DFT results

HSE06 run on amorphous HfO₂ film on amorphous Al₂O₃, O atom (bonded to 1 Al at 1.71 Å and 1 Hf at 1.95 Å with an angle of 152°; 3.2 Å from the defect's centre; 0.4 Å into the amorphous HfO2 from the interface) at an O vacancy with added F (charge +1; 0.1 Å into the amorphous Al2O3 from the interface) in a stack (remark: one small model of the interface; includes a wider rearrangement of the stack; atoms move off their sites) finished: intrinsic-atomic-orbital (IAO) charge of O (ground state) = -0.84 e
HSE06 run on amorphous ZrO2 on amorphous Al2O3, O atom (bonded to 3 Zr at 2.06 to 2.11 Å; 3.5 Å from the defect's centre; 4.9 Å into the amorphous ZrO2 from the interface) at interstitial H (charge +1; 5.1 Å into the amorphous ZrO2 from the interface) in a stack (remark: one small model of the interface; includes a wider rearrangement of the stack) finished: intrinsic-atomic-orbital (IAO) charge of O (ground state) = -0.78 e
HSE06 run on Hf₀.₅Zr₀.₅O₂-on-SiO₂ dielectric stack on the (001) surface of silicon, O atom (bonded to 3 Zr at 2.06 to 2.35 Å; 2.5 Å from the defect's centre; 3.8 Å into the amorphous Hf0.5Zr0.5O2 from the SiO2/Hf0.5Zr0.5O2 interface nearest the channel's lower face) at an O vacancy (charge +2; 2.8 Å into the amorphous Hf0.5Zr0.5O2 from the SiO2/Hf0.5Zr0.5O2 interface nearest the channel's lower face) in a stack (remark: one small model of the interface; atoms move off their sites; the defect has rebonded away from its first site) finished: intrinsic-atomic-orbital (IAO) charge of O (ground state) = -0.82 e
HSE06 run on HfO₂-on-SiO₂ dielectric stack on the (001) surface of silicon, O atom (bonded to 2 Si at 1.64 to 1.68 Å with an angle of 140°; 5.8 Å from the defect's centre; 0.1 Å into the Si from the Si/SiO2 interface at the channel's upper face) at interstitial H (charge -1; 1.4 Å into the amorphous SiO2 from the Si/SiO2 interface at the channel's upper face) in a stack (remark: one small model of the interface) finished: intrinsic-atomic-orbital (IAO) charge of O (ground state) = -0.89 e
HSE06 run on SiO₂ on InGaZnO₄ (both amorphous, model 2), O atom (bonded to 2 Si at 1.60 to 1.62 Å with an angle of 131°; 2.3 Å from the defect's centre; 3.8 Å into the amorphous SiO2 from the interface) at an O vacancy with added 2 F (charge 0; 5.3 Å into the amorphous SiO2 from the interface) in a stack (remark: one small model of the interface) finished: intrinsic-atomic-orbital (IAO) charge of O (ground state) = -0.92 e
HSE06 run on amorphous Al₂O₃ film on amorphous SiO₂, O atom (bonded to 3 Al at 1.75 to 2.00 Å; 2.4 Å from the defect's centre; 3.0 Å into the amorphous Al2O3 from the interface) at an O vacancy with added 2 H (charge +4; 1.4 Å into the amorphous Al2O3 from the interface) in a stack (remark: one small model of the interface; includes a wider rearrangement of the stack; an unsure alignment; the passivant doesn't stay bonded at the defect) finished: intrinsic-atomic-orbital (IAO) charge of O (ground state) = -0.88 e
HSE06 run on amorphous HfO₂ film on amorphous InGa₃Zn₂O₈, O atom (bonded to 1 Zn at 2.02 Å, 1 Ga at 2.13 Å and 2 In at 2.14 to 2.25 Å; 5.0 Å from the defect's centre; 2.4 Å into the amorphous InGa3Zn2O8 from the interface) at an O vacancy (charge 0; 2.0 Å into the amorphous HfO2 from the interface) in a stack (remark: one small model of the interface; this charge may be bound only by the small cell) finished: intrinsic-atomic-orbital (IAO) charge of O (ground state) = -0.94 e
HSE06 run on HfO2/SiO2 on Si0.5Ge0.5(001) strained to Si, O atom (bonded to 2 Si at 1.64 Å with an angle of 163°; 2.4 Å into the amorphous SiO2 from the Si0.5Ge0.5/SiO2 interface at the channel's upper face) in a stack (remark: one small model of the interface; the alloy is an ordered stand-in) finished: intrinsic-atomic-orbital (IAO) charge of O (ground state) = -0.91 e